Calculated properties

Task: estimate the ωB97X-D3(BJ) result for the pre-reactive complex for gas-phase ligand exchange between Nb(CH3)3Cl2 and Zn(C2H5)2 to form Nb(C2H5)(CH3)2Cl2 and Zn(C2H5)(CH3) (in the singlet electronic state).
Answer: Zn-C distance (bond that the reaction forms) 3.26 Å and Zn-C Mayer bond order (bond that the reaction forms) 0.03